{"compound": "NaBiSSe", "space_group": "Pmn21, orthorhombic", "system": "(100) face, 8.4 Å thick layer", "method": "DFT (PBE)", "E_vac − E_VBM [eV]": 4.51}
{"compound": "ordered CdSe0.5Te0.5", "space_group": "P3m1, trigonal", "system": "(11-20) face, 11.3 Å thick layer", "method": "DFT (PBEsol)", "E_vac − E_VBM [eV]": 5.49}
{"compound": "ordered Zr0.5Ti0.5O2", "space_group": "P21/m, monoclinic", "system": "(010) face, 5.4 Å thick layer", "method": "DFT (PBEsol)", "E_vac − E_VBM [eV]": 7.36}
{"compound": "Zn3SSe2", "space_group": "Cmc21, orthorhombic", "system": "(100) face, 17.6 Å thick layer", "method": "rSCAN", "E_vac − E_VBM [eV]": 6.17}